Simulation summary

Calculations on a neutral missing Se atom in HfSe₂Te₂Zr (P3̄m1) (24-atom supercell, referenced to the pure elements) with rev-vdW-DF2 yield a defect formation enthalpy ΔHf of 3.73 eV.
With optB88-vdW, we obtain for a neutral missing Cl atom in rock salt ClTl (Fm3̄m) (supercell of 32 atoms, under thallium-rich conditions) (remark: doubtful: it includes the strain energy of another functional's geometry) a defect formation enthalpy ΔHf of 1.16 eV.
With GGA-PBE, we obtain for a neutral missing As atom (site 2 of 2) in Al₂As₃Ga₂Sb (Amm2) (48-atom supercell, referenced to the pure elements) (remark: doubtful: it includes the strain energy of another functional's geometry) a defect formation enthalpy ΔHf of 3.18 eV.
Calculations on a neutral P interstitial in Ga2AlN2P (Cm) (24-atom cell, from the pure elements) with GGA-PBEsol yield a defect formation enthalpy ΔHf of 3.29 eV.
Calculations on a neutral missing Zr atom (next to 2 C and 4 N) in CNZr₂ (P4/mmm) (32-atom supercell, referenced to the pure elements) with GGA-PBEsol yield a defect formation enthalpy ΔHf of 5.59 eV.
With PET-OMat-S (machine-learned potential), we obtain for a neutral missing Te atom (next to 3 Sb) in a sheet of BiSbSeTe₂ (35-atom supercell, referenced to the pure elements) a defect formation enthalpy ΔHf of 1.49 eV.
With PET-OMAD-S (machine-learned potential), we obtain for a neutral Si vacancy (site 1 of 3) in Sn2CSi5 (Cmm2) (32-atom cell, from the pure elements) a defect formation enthalpy ΔHf of 0.95 eV.
With SevenNet-0 (machine-learned potential), we obtain for neutral antisite As on the Ga sublattice (site 2 of 2) in ordered Ga₀.₇₅Al₀.₂₅As (Amm2) (32-atom supercell, referenced to the pure elements) a defect formation enthalpy ΔHf of 1.34 eV.
With LAK, we obtain for a neutral missing In atom (next to 6 In and 6 Zr) in CInTiZr (P6̄m2) (32-atom supercell, referenced to the pure elements) (remark: doubtful: it includes the strain energy of another functional's geometry) a defect formation enthalpy ΔHf of 2.31 eV.
With GGA-PBE, we obtain for a neutral H vacancy (site 1 of 3) in Ba2H6CoO6 (P21/c) (30-atom cell, from the pure elements) a defect formation enthalpy ΔHf of 0.89 eV.
Calculations on a neutral missing As atom in zinc blende AsIn (F4̄3m) (supercell of 32 atoms, under indium-rich conditions) with PET-OMat-S (machine-learned potential) yield a defect formation enthalpy ΔHf of 1.71 eV.
With r²SCAN+D3(BJ), we obtain for a neutral Ti vacancy in ZrTi2N3 (I4/mmm) (30-atom cell, from the pure elements) a defect formation enthalpy ΔHf of 2.73 eV.
Calculations on a neutral Al-on-B antisite in AlBSb2 (R3m) (28-atom cell, from the pure elements) with GGA-PBEsol yield a defect formation enthalpy ΔHf of -1.65 eV.
With PET-OMat-S (machine-learned potential), we obtain for a neutral missing Te atom in STe₂Zr₃ (R32) (24-atom supercell, referenced to the pure elements) a defect formation enthalpy ΔHf of 3.46 eV.
Calculations on a neutral Ti vacancy in Ti6AgAu (Fm-3m) (32-atom cell, from the pure elements) with PET-OMat-S (machine-learned potential) yield a defect formation enthalpy ΔHf of 1.80 eV.
Calculations on a neutral missing Si atom (site 3 of 3) in ordered Ge₀.₆₂₅Si₀.₃₇₅ (P3m1) (supercell of 32 atoms, under silicon-rich conditions) with r²SCAN (remark: doubtful: it includes the strain energy of another functional's geometry) yield a defect formation enthalpy ΔHf of 2.70 eV.
Calculations on a neutral Pb interstitial in Pb2SnS2Se (P3m1) (24-atom cell, from the pure elements) with RPBE (remark: doubtful: it includes the strain energy of another functional's geometry) yield a defect formation enthalpy ΔHf of 3.72 eV.
With PBE+D3(BJ), we obtain for a neutral missing S atom (next to 3 Ta) in MoS₂Se₂Ta (P3m1) (24-atom supercell, referenced to the pure elements) a defect formation enthalpy ΔHf of 3.40 eV.
Calculations on a neutral missing Ta atom (site 2 of 3) in CTa (P6₃mc) (supercell of 36 atoms, under tantalum-rich conditions) with GGA-PBE (remark: doubtful: it includes the strain energy of another functional's geometry) yield a defect formation enthalpy ΔHf of 4.41 eV.
With GGA-PBE, we obtain for a neutral As vacancy (site 3 of 7) in GaAl6As7 (Cm) (42-atom cell, from the pure elements) a defect formation enthalpy ΔHf of 3.19 eV.
Calculations on a neutral Sr interstitial in rock salt OSr (Fm3̄m) (supercell of 32 atoms, under strontium-rich conditions) with GGA-PBEsol yield a defect formation enthalpy ΔHf of 6.37 eV.
With GGA-PBE, we obtain for neutral antisite As on the Zn sublattice in chalcopyrite As₂SiZn (32-atom supercell, referenced to the pure elements) (remark: doubtful: it includes the strain energy of another functional's geometry) a defect formation enthalpy ΔHf of 2.72 eV.
With MACE-MPA-0+D3(BJ) (machine-learned potential), we obtain for neutral antisite In on the Ga sublattice in CuAu-I ordered In₀.₅Ga₀.₅As (32-atom supercell, referenced to the pure elements) a defect formation enthalpy ΔHf of 0.23 eV.
Calculations on neutral antisite Ti on the Sc sublattice in N₂ScTi (R3̄m) (28-atom supercell, referenced to the pure elements) with GGA-PBEsol yield a defect formation enthalpy ΔHf of 0.46 eV.
With BLYP, we obtain for a neutral missing Si atom in natisite-type Li₂O₅SiTi (36-atom supercell, referenced to the pure elements) (remark: doubtful: it includes the strain energy of another functional's geometry) a defect formation enthalpy ΔHf of 13.47 eV.
Calculations on a neutral W interstitial in AlLiO₈W₂ (P2) (24-atom supercell, referenced to the pure elements) with GGA-PBE yield a defect formation enthalpy ΔHf of 2.96 eV.
With PET-MAD-S 1.6 (machine-learned potential), we obtain for a neutral Se-on-C antisite in MgPbCSe (R3m) (28-atom cell, from the pure elements) a defect formation enthalpy ΔHf of -5.49 eV.
With PET-OMat-S (machine-learned potential), we obtain for a neutral missing Si atom (next to 2 Ge and 2 Si) in Ge₂Si (C2/m) (supercell of 36 atoms, under silicon-rich conditions) a defect formation enthalpy ΔHf of 2.38 eV.
Calculations on a neutral Ir interstitial in hcp Ir (36-atom supercell, referenced to the pure elements) with MS2 (remark: doubtful: it includes the strain energy of another functional's geometry) yield a defect formation enthalpy ΔHf of 9.87 eV.
Calculations on a neutral missing Sn atom in SnZr₃ (Fm3̄m) (supercell of 32 atoms, under zirconium-rich conditions) with r²SCAN+SOC (remark: doubtful: it includes the strain energy of another functional's geometry) yield a defect formation enthalpy ΔHf of 2.75 eV.
With PET-OMat-S+D3(BJ) (machine-learned potential), we obtain for a neutral missing N atom (site 3 of 4) in ordered In₀.₇₅Ga₀.₂₅N (P3m1) (32-atom supercell, referenced to the pure elements) a defect formation enthalpy ΔHf of 2.04 eV.
With LAK, we obtain for neutral antisite Ge on the Si sublattice (site 1 of 5) in GeMoSi₇W₃ (Pmm2) (24-atom supercell, referenced to the pure elements) (remark: doubtful: it includes the strain energy of another functional's geometry) a defect formation enthalpy ΔHf of 0.80 eV.